Calculated properties

The band of the Ge-H stretch of GeH bonded to two Ge and two Si (one mode per cell) at the reacting site after the step GeH3* → GeH* + H2(g) (at two bonded surface atoms (Ge-GeH3 and Ge-H)) on H/Si(110) (H-capped everywhere but the reacting site) (simulation cell of 1.3 nm²) was studied in DFT-PBEsol (remark: not checked against measurements; the product may have lower forms), where its IR band intensity per simulation cell (electric field along the surface normal) equals 3.6 km/mol.